When K2Sb4O11 (C2/m) is calculated with r²SCAN, the Bader volume averaged over K sites is 22.1 Å³, the Bader volume averaged over Sb sites is 9.1 Å³ and the Bader volume averaged over O sites is 15.7 Å³.
When Ca3In2La (Pmc2_1) is calculated with r²SCAN, the width of the hyperbolic frequency range is 0.00 eV and the mean interband ε″ (800–2500 nm) is 32.